Computed values

formula  system  functional  remark  result
am-InGaZnO<sub>4</sub>  O atom (bonded to 2 In, 1 Ga and 1 Zn; 3.91 Å from the defect) at interstitial H (charge -1; as a hydroxyl; nearest metals Ga at 2.5 Å, In at 2.6 Å, Zn at 2.8 Å, Zn at 2.9 Å and In at 3.1 Å)  r²SCAN  such values missed their lab check; a learned potential made the glass; it may ionize in a larger cell; metals trap two of the electrons, and in HSE06 such forms are almost never as stable as charge +1  ¹⁷O quadrupolar coupling constant C_Q 2.64 MHz; quadrupolar asymmetry 0.33
elementary step CN* -> C* + N* on the Ru(0001) surface  -  r²SCAN+rVV10//rev-vdW-DF2  not checked against measurements  reaction energy relative to isolated adsorbed species, without coadsorbate interactions -1.06 eV